Computed values

RPBE//r2SCAN+rVV10 predicts that a neutral Zn atom on Ga's site in clean GaAs(001)-c(4×4)β, strained by +3.0% in its plane (1.35 nm² cell) (remark: r2SCAN+rVV10 missed its lab check; a carrier lies partly on the slab's underside; may include the trapping of the dopant's carrier) has a third-layer segregation energy relative to the ninth atomic layer (negative if favorable) of -0.25 eV, an energy change on moving the solute from the ninth to the fifth atomic layer (negative if favourable) of -0.06 eV and an E_seg (atomic layer 9 → 7, negative = favorable) of -0.01 eV.